Calculated properties

At the DFT-PBEsol level, an orthorhombic Al2 As2 In1 Sb1(100) slab in Imm2 (film thickness 8.4 Å) shows a surface energy σ of 0.6 J/m2.
According to DFT-PBEsol, a zinc blende Si0.5Ge0.5(110) slab (13.8 Å slab, dangling bonds saturated with H) has an E_vac − E_CBM of 3.6 eV.
According to DFT-PBEsol, S substituting for Te (next to 3 Pt) in PtPdTe4 in P-3m1 (1 in 16) has a substitution energy E_sub of 0.4 eV.
According to DFT-PBEsol, triclinic Al3 Cu2 in P-1 has a unit-cell parameter a of 2.801 angstrom, a lattice parameter b of 4.715 angstrom and a c of 5.813 angstrom.
According to hybrid DFT (HSE06), a monoclinic ordered Ge0.25Si0.75(010) slab in P2_1/m (7.8 Å slab, dangling bonds saturated with H) has a calculated smallest direct gap of 2.689 eV.
At the DFT-PBE level, a L11 CoPt(11-20) slab (film thickness 8.1 Å) shows a nearest-neighbor distance averaged over all atoms of 2.542 angstrom, a separation of the film's two opposite outermost atomic planes of 6.735 angstrom and a shortest interatomic distance d_min of 2.450 angstrom.
At the HSEsol level, orthorhombic F1 Hf1 N1 in Pmn2_1 shows a calculated electronic band gap of 3.8 eV.
According to HSE06@PBE, a trigonal Cs1 I2 In1(10-10) slab in P-3m1 (film thickness 4.5 Å) has a calculated electronic band gap of 3.0 eV.